First-principles data

At the HSE06 ΔSCF on r2SCAN+rVV10 geometries level, a Cl atom (in CH3AlCl; bonded to Al) of reacted AlMe2Cl (split into CH3AlCl (on Ge) and CH3 (on Ge)) on bare Ge(100) in the p(2×2) buckled-dimer reconstruction (coverage 0.78 × 10¹⁴ cm⁻²) (remark: not checked against measurements; other products may be lower) shows a core-level Cl 2p3/2 binding-energy shift (relative to Cl bonded to Al in gaseous AlMe2Cl) of -2.15 eV.